Compound & Symmetry & Theory & Modulus of rigidity (G) [GPa] & Young's modulus (Y) [GPa] \\
\hline
PtTi$_{4}$N$_{3}$ & #194 & DFT (r2SCAN) & 134 & 343 \\
GaAl4Sb4As & I-4 & DFT (r2SCAN) & 35 & 88 \\
NaCaTi$_{2}$W$_{2}$Co$_{4}$GeAs$_{5}$ & #6 & DFT (r2SCAN) & 54 & 139 \\
Ti4B4CN & R-3m & DFT (r2SCAN) & 208 & 494 \\
Cu2TaNb3O11 & P-1 & r2SCAN+U & 53.1 & 144 \\
TiNb$_{4}$O$_{5}$ & #123 & DFT (r2SCAN) & 152 & 380 \\
Y$_{2}$SnTe$_{4}$ & #123 & r2SCAN+rVV10 & 27 & 69 \\
Sr$_{2}$SiO$_{4}$ (strontium orthosilicate) & #14 & DFT (r2SCAN) & 44 & 114 \\